| crystal | symmetry | case | theory | result |
|---|---|---|---|---|
| MgCd2PAs | No. 156 | - | SCAN | theoretical direct gap E_g,dir 0.596 eV |
| ordered Ga0.5Al0.5N | No. 156 | - | GGA-PBEsol | length of lattice vector a 3.147 angstrom; c lattice constant 15.28 angstrom; density 4.743 g cm⁻³; average nearest-neighbour interatomic distance 1.910 angstrom; d_min(Ga–first shell) 1.929 angstrom; maximum first-shell bond length around gallium 1.962 angstrom |
| YGa5 intermetallic | No. 191 | - | GGA-PBE | volume 20.3 Å³ per atom |
| ordered Cd0.5Zn0.5Se0.5Te0.5 | No. 156 | uniaxially strained by +1.6% along [11-20], zero transverse strain | GGA-PBEsol | ΔE vs. the undeformed cell 1.435 meV/atom; σ_uniaxial (tensile > 0) 1.201 GPa |
| indium chromium oxide (InCrO3) | No. 161 | ε_biax = +1% in the (10-10) plane | vdW-DF2 | theoretical electronic band gap 1.15 eV |
| CuAlO2 (cuprous aluminate) | No. 12 | fixed CuCrO2 cell | optB88-vdW+U | theoretical electronic band gap 2.23 eV |
| lead tin sulfide (Pb3SnS4) | No. 123 | ε_biax = +2.4% in the (110) plane | GGA-PBEsol | ΔE vs. the undeformed cell 13.39 meV/atom; direction-averaged in-plane stress σ_ip (positive for tension) 3.319 GPa |
| WHfV2O8 | Cmmm | spins alternating (001) planes | LDA | density 7.776 g cm⁻³; average nearest-neighbour interatomic distance 1.940 angstrom |